Calculated properties

Bi$_2$(SeO$_4$)$_3$ (R-3, rhombohedral)
functional: r2SCAN
shear elastic modulus: 8 GPa
Young's modulus (Y): 21 GPa

NaLiF$_2$ (Pnma, orthorhombic)
functional: r2SCAN
shear elastic modulus: 33 GPa
Young's modulus (Y): 83 GPa

Zn$_7$In$_2$As$_2$Se$_7$ (F222, orthorhombic)
functional: r2SCAN
shear elastic modulus: 29 GPa
Young's modulus (Y): 75 GPa

V$_7$S$_{13}$ (P-1, triclinic)
functional: r2SCAN+rVV10
shear elastic modulus: 36 GPa
Young's modulus (Y): 88 GPa